{"formula": "trigonal indium gallium arsenide (InGa2As3)", "sg": "P3m1, No. 156", "case": "(11-20) face, 4.2 Å thick film", "xc": "WC", "ionization energy [eV]": 5.18}
{"formula": "rhombohedral aluminum gallium magnesium oxide (AlGaMgO4)", "sg": "R3m, No. 160", "case": "(11-20) face, 7.9 Å thick film", "xc": "MS2", "ionization energy [eV]": 5.89}
{"formula": "wurtzite ZnTe", "case": "(11-20) face, 4.3 Å thick film", "lab value": "ZnTe (cubic): ionisation energy = 5.76 eV (298 K, photoelectric threshold)", "xc": "BLYP", "ionization energy [eV]": 5.23}
{"formula": "rhombohedral GaBP2", "sg": "R3m, No. 160", "case": "(11-20) face, 5.2 Å thick film", "xc": "optB88-vdW", "ionization energy [eV]": 4.45}
{"formula": "cubic LiI", "case": "(110) face, 4.3 Å thick film", "lab value": "LiI (Fm-3m): ionisation energy = 7.3 eV (photoemission threshold)", "xc": "HSE06@PBE", "ionization energy [eV]": 6.75}
{"formula": "Pt3Se2S4", "case": "2D form", "xc": "PW91", "ionization energy [eV]": 6.13}
{"formula": "hexagonal InN", "case": "(10-10) face, 12.4 Å thick film", "xc": "r²SCAN", "ionization energy [eV]": 5.28}
{"formula": "orthorhombic As", "case": "2D form, 1 monolayer", "xc": "r2SCAN+rVV10", "ionization energy [eV]": 4.89}
{"formula": "indium telluride (InTe)", "case": "2D form", "xc": "PBE+D3(BJ)", "ionization energy [eV]": 5.04}
{"formula": "Al2NP", "sg": "R3m", "case": "(11-20) surface, 6.9 Å film", "xc": "GGA-PBEsol", "ionization energy [eV]": 5.27}
{"formula": "monoclinic calcium magnesium hydride (CaMgH4)", "sg": "P21/m, No. 11", "case": "(100) face, 5.8 Å thick film", "xc": "GGA-PBE", "ionization energy [eV]": 5.70}
{"formula": "orthorhombic ordered Ga0.2Al0.8P", "sg": "Imm2, No. 44", "case": "(100) face, 7.8 Å thick film", "xc": "r²SCAN", "ionization energy [eV]": 5.95}
{"formula": "tetragonal strontium titanium tin oxide (Sr2TiSnO6)", "sg": "I4/m, No. 87", "case": "(100) face, 11.3 Å thick film", "xc": "PBE0", "ionization energy [eV]": 7.64}
{"formula": "ordered SnS0.5Se1.5", "case": "2D form", "xc": "r²SCAN", "remark": "doubtful", "ionization energy [eV]": 6.49}
{"formula": "trigonal Al3As2Sb", "sg": "P3m1, No. 156", "case": "(11-20) face, 8.3 Å thick film", "xc": "HSE06@PBE", "ionization energy [eV]": 5.44}
{"formula": "orthorhombic ordered In0.5Ga0.5S", "sg": "Pmn21, No. 31", "case": "(100) face, 5.7 Å thick film", "xc": "GGA-PBEsol", "ionization energy [eV]": 5.61}